HfPdNi2Ge2 in P4mm, +1% biaxial strain in the (001) plane by WC -> density of states within about 0.2 eV of the Fermi energy 0.992 states/eV per atom
HfAu2Zn in Fm-3m by HISS -> density of states within about 0.2 eV of the Fermi energy 0.337 states/eV per atom, Fermi-surface average of vF 8.869 10⁵ m/s
Cu3Au-type PtMn3, -1.2% strain applied along the [110] axis by LAK -> density of states within about 0.2 eV of the Fermi energy 0.635 states/eV per atom, Fermi-surface average of vF 3.737 10⁵ m/s, spin polarization ratio near the Fermi energy -51.20 %, maximum local spin moment 3.969 μB [experiment: unstrained PtMn3 (Cu3Au type, Pm-3m): ordered moment = 3 μB (for Mn, 77 K, atomically ordered)]
MoVSi3Ge in Cm by GGA-PBEsol -> density of states within about 0.2 eV of the Fermi energy 0.357 states/eV per atom
Zn3PdN in Pm-3m, same cell size and shape as PdCu3N by r²SCAN -> density of states within about 0.2 eV of the Fermi energy 0.311 states/eV per atom, direction-averaged Drude plasma frequency 5.650 eV, (ρλ)_avg over directions 10.38 10⁻¹⁶ Ω m²
Cu5Co in P4/mmm, +1.5% strain applied along the [001] axis by optB88-vdW -> density of states within about 0.2 eV of the Fermi energy 0.571 states/eV per atom, spin polarization ratio near the Fermi energy -47.31 %, maximum local spin moment 1.588 μB
CuIr3 in R-3m, same cell size and shape as Ir3Pt by MVS -> density of states within about 0.2 eV of the Fermi energy 0.770 states/eV per atom, Fermi-surface average of vF 5.659 10⁵ m/s
Al2AgO3I in Cm by GGA-PBEsol -> density of states within about 0.2 eV of the Fermi energy 0.075 states/eV per atom
CoBa2Si in R3m by BEEF-vdW -> density of states within about 0.2 eV of the Fermi energy 1.252 states/eV per atom, Fermi-surface average of vF 1.949 10⁵ m/s
IrNb7 in I4/mmm, same cell size and shape as V7Ir by DFT-LDA -> density of states within about 0.2 eV of the Fermi energy 0.581 states/eV per atom
Z-phase CrTaN in P4/nmm, (100) biaxial strain, ε = +0.5% by r2SCAN-L -> density of states within about 0.2 eV of the Fermi energy 0.365 states/eV per atom, strain energy Es 0.821 meV/atom, mean in-plane stress (negative in compression) 2.720 GPa
WC-type ZrTe by GGA-PBEsol -> density of states within about 0.2 eV of the Fermi energy 0.149 states/eV per atom
CdNaRbF6 in P312 by DFT-LDA (remark: doubtful: it relaxed to a cell whose proportions differ from the given one's by over 8%) -> density of states within about 0.2 eV of the Fermi energy 1.186 states/eV per atom, arithmetic mean of the Voigt and Reuss shear moduli 6.31 GPa, Young's modulus (Voigt–Reuss–Hill average) 17.67 GPa, elastic tensor component C11 42.84 GPa, elastic tensor component C12 36.63 GPa, elastic tensor component C13 26.15 GPa
GaV2C MAX phase by optB86b-vdW -> density of states within about 0.2 eV of the Fermi energy 0.590 states/eV per atom
SrLaPt2Zn2 in P-3m1 by r²SCAN (remark: doubtful) -> density of states within about 0.2 eV of the Fermi energy 0.582 states/eV per atom
SnNiCdSe4 in I-4, same cell size and shape as CdZnSnSe4 by DFT-LDA -> density of states within about 0.2 eV of the Fermi energy 0.729 states/eV per atom, spin polarization ratio near the Fermi energy -59.35 %, maximum local spin moment 1.026 μB
CoNi3 in Pm-3m, same cell size and shape as Ni3Sn by r²SCAN -> density of states within about 0.2 eV of the Fermi energy 1.388 states/eV per atom, Fermi-surface average of vF 2.407 10⁵ m/s, spin polarization ratio near the Fermi energy -77.37 %, maximum local spin moment 2.178 μB [experiment: unstrained CoNi3 (Fm-3m): ordered moment = 1.9 μB (for Co, neutron diffraction)]
Hf3ZrO in Pm-3m by r²SCAN -> density of states within about 0.2 eV of the Fermi energy 0.641 states/eV per atom, arithmetic mean of the Voigt and Reuss shear moduli 82.16 GPa, Young's modulus (Voigt–Reuss–Hill average) 207.0 GPa, elastic tensor component C11 220.0 GPa, elastic tensor component C12 105.4 GPa, elastic tensor component C44 104.6 GPa
Rh3Ga in I4/mmm by r2SCAN+rVV10 -> density of states within about 0.2 eV of the Fermi energy 0.710 states/eV per atom, Fermi-surface average of vF 2.415 10⁵ m/s
Sn2Ir2Mg in P-3m1, (11-20) biaxial strain, ε = +0.75% by r²SCAN -> density of states within about 0.2 eV of the Fermi energy 0.375 states/eV per atom, strain energy Es 1.560 meV/atom, mean in-plane stress (negative in compression) 1.768 GPa
delta-Sb2Te, +0.8% strain applied along the [1-100] axis by rVV10 -> density of states within about 0.2 eV of the Fermi energy 0.059 states/eV per atom, strain energy Es 0.315 meV/atom, uniaxial stress (tension positive) 0.386 GPa
ordered Sn0.25Si0.25Ge0.5 in P3m1, at a pressure of 3 GPa by r²SCAN -> density of states within about 0.2 eV of the Fermi energy 0.056 states/eV per atom
RuLu in Pm-3m by HSEsol+SOC -> density of states within about 0.2 eV of the Fermi energy 0.473 states/eV per atom, Fermi-surface average of vF 8.955 10⁵ m/s
ordered GaP0.25Sb0.75 in P3m1 by HSE -> density of states within about 0.2 eV of the Fermi energy 0.021 states/eV per atom